Calculated properties

hafnium triselenide, two-dimensional (2D) nanosheet by MACE-MPA-0 (machine-learned potential) → lowest zone-center optical phonon frequency (negative if imaginary) 44.07 cm-1
NbRu2Al (space group P4/mmm), shear strain of +6.75% between the [110] and [001] directions by r2SCAN meta-GGA → lowest zone-center optical phonon frequency (negative if imaginary) 160.9 cm-1
InB7P5As3 (space group Cm) by PET-OMAD-S (machine-learned potential) → lowest zone-center optical phonon frequency (negative if imaginary) 67.21 cm-1
MoRu (space group P-6m2), +1.6% (0001) biaxial strain by PET-MAD-S 1.6 (machine-learned potential) → lowest zone-center optical phonon frequency (negative if imaginary) 125.7 cm-1